[DFT-r2SCAN] Y3Pd2In2 (Cmmm): magnetisation μ_0M = 0.008 T, spin polarisation P(E_F) = -1 %
[DFT-r2SCAN] FeNi6Cu (P-6m2): magnetisation μ_0M = 0.96 T, spin polarisation P(E_F) = -53 %
[DFT-r2SCAN] Sc8Zn2In intermetallic (No. 12): magnetisation μ_0M = 0.017 T, spin polarisation P(E_F) = 1 %
[DFT-r2SCAN] Ca3La2Pd2 intermetallic (No. 12): magnetisation μ_0M = 0.042 T, spin polarisation P(E_F) = -2 %
[r2SCAN+rVV10] Cs2AgCl2F2 (Cmce): magnetisation μ_0M = 0.064 T
[DFT-r2SCAN] LiNpSeS (No. 160): magnetisation μ_0M = 0.50 T
[r2SCAN+U] Ca2NiF6 (P42/mnm): magnetisation μ_0M = 0.18 T
[DFT-r2SCAN] Rh2MnSb (I4/mmm): magnetisation μ_0M = 0.85 T, spin polarisation P(E_F) = 5 %
[DFT-r2SCAN] NiPt9Sn2 intermetallic (No. 123): magnetisation μ_0M = 0.14 T, spin polarisation P(E_F) = -6 %
[r2SCAN+U] sodium nickel iridium fluoride NaNiIrF6 (No. 163): magnetisation μ_0M = 0.20 T
[DFT-r2SCAN] hafnium cobalt silicide Hf3Co4Si4 (No. 71): magnetisation μ_0M = 0.15 T, spin polarisation P(E_F) = -1 %
[r2SCAN+rVV10] Pu3TeCl7 (P3m1): magnetisation μ_0M = 0.46 T
[r2SCAN+U] KSrNpBr6 (P-31c): magnetisation μ_0M = 0.13 T
[r2SCAN+U] MnOF (No. 6): magnetisation μ_0M = 0.70 T, spin polarisation P(E_F) = 100 %
[DFT-r2SCAN] TiMnFeSi (F-43m): magnetisation μ_0M = 0.25 T, spin polarisation P(E_F) = -98 %
[DFT-r2SCAN] TiCoSi (Pnma): magnetisation μ_0M = 0.25 T, spin polarisation P(E_F) = 16 %
[r2SCAN+U+rVV10] potassium copper rhodium bromide KCuRhBr6 (No. 5): magnetisation μ_0M = 0.044 T
[DFT-r2SCAN] RuPt2 (Immm): magnetisation μ_0M = 0.38 T, spin polarisation P(E_F) = 44 %
[DFT-r2SCAN] EuAl2O(BO3)2 (No. 155): magnetisation μ_0M = 0.49 T
[DFT-r2SCAN] Ta2VRu intermetallic (No. 225): magnetisation μ_0M = 0.15 T, spin polarisation P(E_F) = -78 %
[r2SCAN+U+rVV10] manganese iron oxide Mn5FeO12 (No. 12): magnetisation μ_0M = 1.06 T
[r2SCAN+U] potassium cadmium neptunium bromide KCdNpBr6 (No. 163): magnetisation μ_0M = 0.14 T
[r2SCAN+rVV10] Cs2PaBr5F (I4mm): magnetisation μ_0M = 0.036 T
[r2SCAN+U] Ni6(P3O10)(P2O7)2 (P21/m): magnetisation μ_0M = 0.34 T, spin polarisation P(E_F) = -2 %